Within PBEsol (partly with r2SCAN force constants) + T-matrix and Boltzmann transport, the point defect P(i) in monoclinic hafnia (P21/c) (charge state +3, free-carrier scattering neglected, defect concentration 1×10²⁰ cm⁻³, lattice parameters a < b < c) (remark: the same calculation in r2SCAN missed its lab check on dopants that give free carriers; the defect's scattering is probably a little low; the host's anharmonic force constants fit less well than usual) is found to have a lattice thermal conductivity at 300 K (along a) of 9.78 W/(m K), a lattice thermal conductivity at 300 K (along b) of 11.0 W/(m K) and a lattice thermal conductivity at 300 K (perpendicular to a and b) of 8.50 W/(m K). Within r2SCAN on r2SCAN+rVV10 geometries, the reaction Ge-Se + H2S → Ge-SH + H-Se of one molecule with one Ge-Se bond in glassy GeSe2 (single reaction site picked for a low TS: breaking bond 2.4 Å, first shell of attacked Ge 4 Se, first shell of leaving Se 2 Ge, angle at leaving atom 81°) (remark: barely checked against measurements; a learned potential made the glass; probably about 0.2 eV too low, to judge by coupled cluster on molecules) is found to have a transition-state energy (relative to the free gas and the empty glass) of 0.92 eV and an activation barrier (from the molecule's lowest state beside the bond) of 1.07 eV. Within DD-PBE0 on HSE06 geometries, the point defect W(Al) in 2H-aluminum nitride (charge +1, spin 1, about C3v symmetry, nucleus: Al with 4 N at 1.86 to 1.92 Å, 2.96 Å from the atom with the most spin, mean of 3 alike) (remark: the isotropic part lacks core polarization) is found to have an isotropic ²⁷Al hyperfine coupling a of 18.0 MHz and an axial ²⁷Al hyperfine coupling b (A∥ = a + 2b) of 0.86 MHz. a substrate-free HfO2 film 6 cation layers thick, cut parallel to the (101) plane of the tetragonal P42/nmc crystal (indexed on a 3.6 × 3.6 × 5.2 Å cell, with 2 H2O taken up on each face, doped with 1 Ti for Hf per 45 Å² cell, dopants in the outermost cation layer at the face with the lower vacuum level before doping) was studied in r2SCAN on r2SCAN+rVV10 geometries (remark: the same calculation in r2SCAN+rVV10 missed its lab check; includes the doped film's leaving its phase), where its segregation energy from the film's middle (negative if favorable) equals -0.632 eV per Ti. Within optB86b-vdW, a 180°-twisted heterobilayer of MgCl2 atop PtSe2 with the stacking sequence AbC BaC (stacking sequence read from the bottom up, capital letters denote anions, lattice-matched by strain) (remark: not checked against measurements; sensitive to the choice of valence shells) is found to have an energy relative to AbC AcB stacking of -1.28 meV per unit cell and an interlayer spacing between the facing atomic planes of 3.168 Å. the reaction Rh(EtCp)(cod)* → Rh(cod)* + (EtCp)* on Rh(211) precovered with 1.1 (EtCp) per nm² (1.78 nm² cell, cod: 1,5-cyclooctadiene) was studied in harmonic transition-state theory on optB88-vdW//rev-vdW-DF2 (remark: the same calculation in rev-vdW-DF2 missed its lab check on clean surfaces' barriers; an adsorbate's ring lies on the surface, and has nearly left its metal; may be too fast, as any rise to the separated fragments isn't counted), where its log10 of the forward rate constant in s⁻¹ (200 °C) equals 9.8, its log10 of the forward rate constant in s⁻¹ (300 °C) equals 10.3 and its log10 of the forward rate constant in s⁻¹ (400 °C) equals 10.7. The (B(Mg)–B(Mg)) defect complex in magnesia (Fm-3m) (charge -1, spin 1/2, about C2v symmetry, nucleus: O with 1 B at 1.44 Å and 4 Mg at 1.97 to 2.23 Å, 1.44 Å from the atom with the most spin, mean of 2 alike) was studied in PBEsol on HSE06 geometries, where its isotropic ¹⁷O hyperfine coupling a equals 0.36 MHz, its axial ¹⁷O hyperfine coupling b (A∥ = a + 2b) equals -7.10 MHz, its quadrupole coupling eQVzz/h of ¹⁷O equals -4.15 MHz and its net spin on the atom (in its Voronoi cell) equals 0.040 electrons. Within PBEsol on HSE06 geometries, the (Te(As)–V(Ga)) defect complex in zinc-blende gallium(III) arsenide (F-43m) (charge -1, spin 1/2, about Cs symmetry, nucleus: Ga with 4 As at 2.45 to 2.47 Å, 2.45 Å from the atom with the most spin) (remark: sensitive to the k-mesh; the isotropic part lacks core polarization) is found to have an isotropic ⁶⁹Ga hyperfine coupling a of -18.6 MHz and an axial ⁶⁹Ga hyperfine coupling b (A∥ = a + 2b) of 2.00 MHz. Within rev-vdW-DF2 on r2SCAN+rVV10 geometries, the reaction Se-Se + H2 → Se-H + H-Se of one molecule with one Se-Se bond in amorphous As2Se3 (at one 2.37 Å bond picked for a low product, with the attacked Se bonded to 1 Se and 1 As, and the leaving Se to 1 Se and 1 As at an angle of 97° to the bond) (remark: not checked against measurements; a learned potential made the glass) is found to have an energy of the molecule beside the bond before it reacts (relative to the free gas and the empty glass) of 0.22 eV. Within r2SCAN+rVV10, the short-circuited CoSi2(111)/wz-Al0.67Sc0.33N(0001)/CoSi2(111) heterostructure with each electrode terminated by its Si plane (8 cation planes thick, ordered alloy with zigzag chains of the rarer cation, fluorite-type CoSi2 strained to fit the film, abrupt single-domain model, polarized from bottom to top, with one N vacancy in the outermost layer at the top interface, one per 83 Å², neutral cell, planes counted from the interface that the polarization points away from) (remark: not checked against measurements; an electrode reconstructed) is found to have an out-of-plane polar cation-anion offset in cation plane 7 of 0.50 Å and an out-of-plane polar cation-anion offset in cation plane 8 of 0.62 Å. The band of the antisymmetric N-H stretch of weakly hydrogen-bonded NH2 bonded to Hf and Si (the higher in wavenumber of 2 such; one mode per cell) at the reacting site after the step N-H* + N-Hf(NH2)3* → (N)2Hf(NH2)2* + NH3 (earlier: HfCl4 binds at N-H and loses Cl as HCl, then NH3 replaces the grafted group's Cl with NH2, releasing HCl (three times)) on NH2/NH-terminated β-Si3N4(0001) (6.0 NH2 nm⁻², 6.0 NH nm⁻²) (1.5 nm² per periodic cell) was studied in r2SCAN+rVV10 (remark: the product may have lower forms), where its mean length of the stretching bonds equals 1.013 Å and its Cartesian force constant between the bond's two atoms (along the bond) equals 41.1 eV/Å². SnSSe (S-Sn-Se from the bottom) on PtSe2 at an upper-layer sliding of 5/6 of the long cell diagonal from AbC CbA stacking (site labels read bottom to top with capitals for anions, layers strained to one common lattice, AbC AcB stacking at 1/3) was studied in r2SCAN+rVV10 (remark: not checked against measurements), where its energy relative to AbC AcB stacking equals 45.09 meV per unit cell, its interlayer spacing between the facing atomic planes equals 3.473 Å and its electrostatic potential step (vacuum above minus below) equals 324.5 mV. the reactant complex of the gas-phase protolysis Co(tmeda)Cl2 + (CH3)2NNH2 → Co(CH3N(CH3)NH)(tmeda)Cl + HCl (quartet; tmeda: tetramethylethylenediamine) was studied in ωB97X-D3(BJ), where its Co-Cl distance (bond that the reaction breaks) equals 2.30 Å, its Co-Cl Mayer bond order (bond that the reaction breaks) equals 0.71, its H-N distance (bond that the reaction breaks) equals 1.02 Å, its H-N Mayer bond order (bond that the reaction breaks) equals 0.97, its Co-N distance (bond that the reaction forms) equals 2.27 Å and its Co-N Mayer bond order (bond that the reaction forms) equals 0.30. A surface Ta atom (bonded to H and 10 Ta, and to Ru of the adsorbate; 0.1 Å above the adsorbate-free surface's top heavy atom) beside reacted Ru(EtCp)2 (split into C14H17Ru (on Ta) and H (on Ta)) on clean Ta(110) (surface coverage 0.81 nm⁻²) was studied in PBEsol ΔSCF on r2SCAN+rVV10 geometries (remark: its lab check passed, but had no case like this; other products may be lower), where its core-level Ta 4f7/2 binding energy (from the Fermi level, calibrated to one measured line) equals 22.10 eV and its core-level Ta 4f7/2 binding-energy shift (relative to the substrate's own line) equals 0.54 eV. Within RPBE//rev-vdW-DF2, CH3(ads) → CH2(ads) + H(ads) on Ti5Si3(0001) with mixed Si/Ti termination (remark: the program warned about an electronic state) is found to have an activation barrier from the adsorbed reactant of 1.13 eV. HfO2 in the polar orthorhombic phase (space group Pca2_1, No. 29) with uncompensated V_O on 1.56% of O sites (film normal (001), 0% biaxial strain, Hf32O63 supercell, collective polarization reversal by polar-spacer layer role swap) was studied in r²SCAN (remark: not checked against measurements), where its energy of the reversed state relative to the start, with the dopants left in place equals 8.4 meV per formula unit and its spontaneous polarization (half the charge switched along c) equals 52.5 μC/cm². the aqueous equilibrium [Cr(C2H6O7P2)(H2O)4]⁺ ⇌ [Cr(C2H5O7P2)(H2O)4] + H⁺ (ligand, in any protonation state: 1-hydroxyethane-1,1-diphosphonate) was studied in r2SCAN-D4/SMD//B3LYP-D4 with 12 explicit outer waters (remark: the same calculation in ωB97M-V/SMD missed its lab check; the method's mean absolute error on like measurements is 2.6 log units), where its pKa at 25 °C equals 2.8. Within HSE06 on r2SCAN geometries, a Zn atom (bonded to 4 O; 2.84 Å from the defect) at an O vacancy holding two H (charge +2; as one H on metal and a hydroxyl; the missing O was bonded to 4 In; nearest metals In at 1.9 Å, In at 2.4 Å, In at 2.5 Å, In at 2.9 Å and Zn at 3.5 Å) in amorphous In-Zn oxide (In:Zn = 2:1) (remark: such values missed their lab check; a learned potential made the glass) is found to have a quadrupole coupling C_Q of ⁶⁷Zn of 23.6 MHz. Within r2SCAN + one-dimensional multiphonon theory with HSE06 coupling, the (F(N)–Mn(Ga)) defect complex in α-gallium(III) nitride (total magnetization (μB): 4 for q = +2, 5 for q = +1) (remark: such values missed their lab check badly, and real capture can be far faster) is found to have a direct multiphonon capture cross-section at 300 K (hole capture at charge +1) of 1.6e-18 cm². Within r2SCAN+rVV10, the ZrN(100) surface carrying 9.5 adsorbed hydrogen atoms per nm², with no adsorbates beforehand (0.84 nm² slab cell) is found to have a mean Bader charge (added H bonded to 2 Zr) of -0.53 e and a mean H-Zr bond length (added H bonded to 2 Zr) of 2.086 Å. the abstraction reaction Sn(CH3)4 + H → Sn(CH2)(CH3)3 + H2 in the gas phase was studied in PW6B95-D3(BJ)//ωB97X-D3(BJ) (remark: the same calculation in ωB97M-V missed its lab check on activation energies), where its activation enthalpy at 298 K (from separated reactants, doublet path) equals 30.6 kJ/mol. Within r2SCAN+rVV10, ZB AlN:Si,C (2.08% of cations replaced by Si, 2.08% of anions by C) (zero stress, one Al47SiCN47 special quasirandom structure (SQS)) is found to have an effective coordination number of C of 3.8 and a mean bond length of C of 1.879 Å. Within optB88-vdW on rev-vdW-DF2 geometries, an ordered monolayer of the sulfonic acid C8H18O3S (R-SO3H → RSO3* + ½ H2, R = octyl) on pristine NiAl(110) (grafting density 3.46 molecules/nm², 2 per simulation cell) (remark: not checked against measurements; noisy by about 0.05 eV) is found to have a work function of the uncoated surface of 4.89 eV. Intact adsorbed RuO4 on bare Al(111) (coverage 0.91 per nm²) was studied in r2SCAN on r2SCAN+rVV10 geometries (remark: at best metastable, as a reacted form is lower), where its work function with the adsorbate equals 5.08 eV. Within ωB97M-V//r2SCAN+rVV10, the reaction Al(Me2amd)* + F* + H(Me2amd)(g) → Al(Me2amd)2* + HF(g) (Me2amd = N,N'-dimethylacetamidinate) at a top Al atom (originally bonded to 3 F and 3 O) on fluorinated α-Al2O3(0001), with 10.2 F per nm² (in a rebuilt form of the surface, 1.37 nm² cell) (remark: not checked against measurements; the surface has many rebuilt forms, and lower ones may exist) is found to have a reaction energy of the ligand's uptake of -0.12 eV. Within r²SCAN, the F-43m SiGe host with sulfur incorporated at 3.12% of the germanium lattice positions (7.3×10²⁰ cm⁻³) (ordered alloy phase, neutral dopant superlattice, r2SCAN cell parameters of the undoped host, -43m symmetry at the dopant, SOC excluded) (remark: not checked against measurements; another form is close in energy, and other methods may prefer it; its carriers are neither clearly free nor bound) is found to have a calculated mean energy of the impurity band in the gap (above the valence band edge) of 0.75 eV, a calculated bottom of the impurity band in the gap (above the valence band edge) of 0.28 eV, a calculated top of the impurity band in the gap (above the valence band edge) of 0.94 eV, a filling of the impurity band in the gap of 91 %, a share on S of the impurity band in the gap of 14 % and a share on S's neighbors of the impurity band in the gap of 35 %. Within binary-encounter-Bethe (BEB) theory on G0W0 levels//ωB97X-D3(BJ), gaseous TiF4(NHMe2) (name: (dimethylamine)tetrafluorotitanium) (remark: not checked against measurements) is found to have a total electron-impact ionization cross section at 12 eV of 0.0353 Å², a total electron-impact ionization cross section at 15 eV of 0.419 Å², a total electron-impact ionization cross section at 20 eV of 3.25 Å², a total electron-impact ionization cross section at 30 eV of 8.26 Å², a total electron-impact ionization cross section at 50 eV of 13.3 Å² and a total electron-impact ionization cross section at 70 eV of 15.2 Å². An O atom (bonded to Mo; accepting an H bond from O) of intact adsorbed MoOCl4 on OH-terminated m-ZrO2(-111) (4.5 bridging OH nm⁻²) (surface coverage 0.75 nm⁻²) was studied in HSE06 ΔSCF on r2SCAN+rVV10 geometries (remark: its lab check passed, but had no case like this; a bond of the surface opens), where its core-level O 1s binding energy (from the vacuum level of the adsorbate-free surface, calibrated to one measured line) equals 536.39 eV and its core-level O 1s binding-energy shift (relative to the substrate's own line) equals 1.75 eV. Within GGA-PBEsol, interstitial F diffusion along the Σ3 (111)[1-10] symmetric tilt boundary of CsCl-type RhAl (remark: not checked against measurements) is found to have a segregation energy from the same defect in bulk RhAl (negative if bound) of -1.92 eV. the reaction NiCp2* → Ni(Cp)* + (Cp)* on Ni/Si-terminated NiSi(111) precovered with 2.6 N(CH3)2 per nm² (1.54 nm² cell) was studied in RPBE//rev-vdW-DF2 (remark: only an estimate, as no saddle converged; the reactant is unbound in this method, so this means little), where its activation barrier from the adsorbed reactant equals 1.55 eV. The (Sb(Si)–Te(Si)) defect complex in silicon-I (charge 0, spin 1/2, about C3v symmetry, nucleus: Si with 4 Si at 2.36 Å, 4.48 Å from the atom with the most spin, mean of 3 alike) was studied in r2SCAN on HSE06 geometries (remark: the cell is far too small for this state; the isotropic part lacks core polarization), where its isotropic ²⁹Si hyperfine coupling a equals -15.1 MHz and its axial ²⁹Si hyperfine coupling b (A∥ = a + 2b) equals -0.16 MHz. An O atom (bonded to 2 In and 2 Zn; 2.90 Å from the defect) at an O vacancy (charge 0; the missing O was bonded to 2 In, 1 Ga and 1 Zn; nearest metals Ga at 2.2 Å, Zn at 2.2 Å, In at 2.3 Å, In at 2.6 Å and In at 3.0 Å) in amorphous multicomponent oxide with In, Ga and Zn cations in a mole ratio of 2:1:1 was studied in HSE06 on r2SCAN geometries (remark: such values missed their lab check; a learned potential made the glass; includes a lasting rearrangement of the glass), where its quadrupole coupling C_Q of ¹⁷O equals -1.34 MHz.